Computed values

At the r2SCAN level, Ba2ZnO3 in No. 15 shows an enthalpy of formation of -2.46 eV atom⁻¹. At the r2SCAN level, Zn at the Sn position (Zn_Sn) in Ti2Sn in No. 194 (1 in 12) (remark: doubtful) shows a substitution energy of 0.69 eV. At the r2SCAN level, As substituting for N (next to 4 In and 2 Sc) in YSc2In3N6 in Pmmm (1 in 24) shows a substitution energy of 2.83 eV. According to r2SCAN, MnRuCoGa in No. 216 has a DOS within ~0.4 eV of E_F of 0.822 states/eV per atom, a spin polarisation in the vicinity of the Fermi level of 57.48 % and a maximum site-projected spin moment of 3.039 μB. At the r2SCAN level, neutral antisite W on the Pd sublattice (W_Pd) (site 3 of 5) in WMnPd14 in No. 123 (32-atom cell) shows an average displacement of first-nearest-neighbor atoms away from the defect site of -0.049 Å and a maximum displacement of a host atom from its unrelaxed position of 0.089 Å. At the HISS level, the LaPtGa3 (100) surface in No. 107 (10.8 Å film) shows a work function Φ of 4.09 eV. According to HSE06, the ScAlGe (100) surface in No. 12 (8.2 Å film) has a work function Φ of 3.19 eV. According to mBEEF, Ta at the Ti position (Ta_Ti) in calcium fluorotitanate in No. 148 (1 in 4) (remark: doubtful) has a net spin magnetic moment per cell of 0.167 μB and a maximum site-projected spin moment of 0.340 μB.